First-principles data

With MS2, we obtain for orthorhombic TaRuIrCo (Pmmm, orthorhombic) (+1.6% uniaxial strain along [100], other dimensions held) a density of states within about 0.2 eV of the Fermi level of 0.740 states/eV per atom and a mean Fermi velocity of 4.052 10⁵ m/s.

Calculations on Mo with LDA yield a density of states within about 0.2 eV of the Fermi level of 0.629 states/eV per atom and a mean Fermi velocity of 8.084 10⁵ m/s.